Formula & Symmetry & Theory & Remark & Result & measured \\
\hline
Sc2Mn5 & C2 & r2SCAN meta-GGA & - & maximum atomic magnetic moment μ_max 3.83 μB; Js 0.00 T; magnitude of the spin polarisation of the Fermi-level density of states 0.00 %; energy gain of the FM state over the most stable alternative spin configuration -224 meV per magnetic atom & - \\
Ag₂SbXeF₁₁ & C2/c & r2SCAN+rVV10 & - & maximum atomic magnetic moment μ_max 0.37 μB; Js 0.00 T; energy gain of the FM state over the most stable alternative spin configuration -14 meV per magnetic atom & - \\
K₄Sr₄PtTi₃Ru₄O₂₄ & P4̄3m & r2SCAN meta-GGA & - & maximum atomic magnetic moment μ_max 1.40 μB; Js 0.15 T; energy gain of the FM state over the most stable alternative spin configuration -102 meV per magnetic atom & - \\
Y2AgNiO5 & P3 & r2SCAN+U & the magnetic order is undecided & maximum atomic magnetic moment μ_max 1.60 μB; Js 0.10 T; magnitude of the spin polarisation of the Fermi-level density of states 99 %; energy gain of the FM state over the most stable alternative spin configuration 0.0 meV per magnetic atom & - \\
BaMnTaN₃ & Pna2₁ & r2SCAN meta-GGA & - & maximum atomic magnetic moment μ_max 3.68 μB; Js 0.00 T; energy gain of the FM state over the most stable alternative spin configuration -117 meV per magnetic atom & - \\
Sc₂W & P4/nmm & r2SCAN meta-GGA & the magnetic order is undecided & maximum atomic magnetic moment μ_max 0.61 μB; Js 0.31 T; magnitude of the spin polarisation of the Fermi-level density of states 34 %; energy gain of the FM state over the most stable alternative spin configuration 0.0 meV per magnetic atom & - \\
NiHfSe₄ & P3̄m1 & r2SCAN+rVV10 & the magnetic order is undecided & maximum atomic magnetic moment μ_max 0.16 μB; Js 0.01 T; magnitude of the spin polarisation of the Fermi-level density of states 11 %; energy gain of the FM state over the most stable alternative spin configuration 0.0 meV per magnetic atom & - \\
Li₂CoO₂ & P3̄m1 & r2SCAN+U & - & maximum atomic magnetic moment μ_max 2.63 μB; Js 0.00 T; energy gain of the FM state over the most stable alternative spin configuration -1 meV per magnetic atom & - \\
alpha-bismuth ferrite & - & r2SCAN meta-GGA & - & maximum atomic magnetic moment μ_max 3.75 μB; Js 0.00 T; energy gain of the FM state over the most stable alternative spin configuration -280 meV per magnetic atom & ordered moment = 3.7 μB (perovskite, for Fe, neutron diffraction); BiFeO3 (R3c): saturation magnetisation = 0.0013 T (298 K, approximate, epitaxial film of an antiferromagnet) \\
titanium(III) oxide & Pbcn & r2SCAN+U & - & maximum atomic magnetic moment μ_max 0.68 μB; Js 0.00 T; energy gain of the FM state over the most stable alternative spin configuration -12 meV per magnetic atom & - \\
Y₇B & Pmma & r2SCAN meta-GGA & the magnetic order is undecided & maximum atomic magnetic moment μ_max 0.46 μB; Js 0.22 T; magnitude of the spin polarisation of the Fermi-level density of states 4 %; energy gain of the FM state over the most stable alternative spin configuration 1 meV per magnetic atom & - \\
Pt3RhO5 & P2/m & r2SCAN+rVV10 & - & maximum atomic magnetic moment μ_max 0.23 μB; Js 0.03 T; magnitude of the spin polarisation of the Fermi-level density of states 37 %; energy gain of the FM state over the most stable alternative spin configuration -7 meV per magnetic atom & - \\
ZrMn₂Ir₃ & P3̄m1 & r2SCAN meta-GGA & - & maximum atomic magnetic moment μ_max 3.77 μB; Js 0.04 T; magnitude of the spin polarisation of the Fermi-level density of states 20 %; energy gain of the FM state over the most stable alternative spin configuration -137 meV per magnetic atom & - \\
ZnNiFeScO5 & P3m1 & r2SCAN+U & - & maximum atomic magnetic moment μ_max 3.75 μB; Js 0.00 T; energy gain of the FM state over the most stable alternative spin configuration -121 meV per magnetic atom & - \\
Sm₂Zr₃Ge₄ & P2₁/c & r2SCAN meta-GGA & 4f moments left out; the magnetic order is undecided & maximum atomic magnetic moment μ_max 0.07 μB; Js 0.01 T; magnitude of the spin polarisation of the Fermi-level density of states 5 % & - \\
Ni₂Pd₁₁Sb₂ & C2/m & r2SCAN meta-GGA & the magnetic order is undecided & maximum atomic magnetic moment μ_max 1.10 μB; Js 0.14 T; magnitude of the spin polarisation of the Fermi-level density of states 36 % & - \\
Ba₃ScInN₄ & C2/c & r2SCAN meta-GGA & - & maximum atomic magnetic moment μ_max 0.23 μB; Js 0.00 T; magnitude of the spin polarisation of the Fermi-level density of states 0.00 %; energy gain of the FM state over the most stable alternative spin configuration -40 meV per magnetic atom & - \\
Cu3WO5 & Pmmm & r2SCAN+U & - & maximum atomic magnetic moment μ_max 0.54 μB; Js 0.00 T; magnitude of the spin polarisation of the Fermi-level density of states 0.00 %; energy gain of the FM state over the most stable alternative spin configuration -9 meV per magnetic atom & - \\
ScCr₂N₂ & R3̄m & r2SCAN meta-GGA & - & maximum atomic magnetic moment μ_max 2.35 μB; Js 0.00 T; magnitude of the spin polarisation of the Fermi-level density of states 0.00 %; energy gain of the FM state over the most stable alternative spin configuration -293 meV per magnetic atom & - \\
TcFe₂P & I4̄ & r2SCAN meta-GGA & - & maximum atomic magnetic moment μ_max 2.40 μB; Js 1.06 T; magnitude of the spin polarisation of the Fermi-level density of states 14 %; energy gain of the FM state over the most stable alternative spin configuration 19 meV per magnetic atom & - \\
Co6Ir & R-3 & r2SCAN meta-GGA & - & maximum atomic magnetic moment μ_max 2.01 μB; Js 1.77 T; magnitude of the spin polarisation of the Fermi-level density of states 62 %; energy gain of the FM state over the most stable alternative spin configuration 202 meV per magnetic atom & - \\
K₂Ba₃Nb₂Re₂O₁₃ & Cmcm & r2SCAN meta-GGA & - & maximum atomic magnetic moment μ_max 1.22 μB; Js 0.00 T; energy gain of the FM state over the most stable alternative spin configuration -193 meV per magnetic atom & - \\
ZnNiBO4 & Pnma & r2SCAN+U & the magnetic order is undecided & maximum atomic magnetic moment μ_max 1.03 μB; Js 0.19 T; energy gain of the FM state over the most stable alternative spin configuration 1 meV per magnetic atom & - \\
Ti2OsTe4 & Cm & r2SCAN+rVV10 & the magnetic order is undecided & maximum atomic magnetic moment μ_max 1.31 μB; Js 0.00 T; magnitude of the spin polarisation of the Fermi-level density of states 0.00 %; energy gain of the FM state over the most stable alternative spin configuration -1.9 meV per magnetic atom & - \\